Formula, Symmetry, Case, Functional, Result
ordered SnSSe0.5Te0.5, No. 6, -, r2SCAN+D3(BJ), lattice constant a 6.227 Å; lattice constant b 3.826 Å; lattice constant c 6.601 Å; density 5.364 g/cm³; mean distance to the nearest neighbour 2.672 Å; mean distance from Sn to its 6 nearest neighbours 2.704 Å
ZrV3C4, R-3m, -, r2SCAN, lattice constant a 3.041 Å; lattice constant c 29.60 Å; density 6.139 g/cm³; mean distance to the nearest neighbour 2.126 Å; shortest distance between two atoms 2.104 Å
ordered Sb2Se0.5Te2.5, No. 8, "S_Te (site 3 of 5), 1 of 15 replaced", rVV10, lattice constant a 7.503 Å; lattice constant b 4.330 Å; lattice constant c 20.25 Å; mean distance from the doped site to its 6 nearest neighbours 3.113 Å; change in volume per atom -1.408 %
Sr2PbO4-type cadmium stannate, -, "Ru_Cd, 1 of 8 replaced", r2SCAN, lattice constant a 5.577 Å; lattice constant b 9.995 Å; lattice constant c 3.200 Å; mean distance from the doped site to its 6 nearest neighbours 2.187 Å; change in volume per atom 0.429 %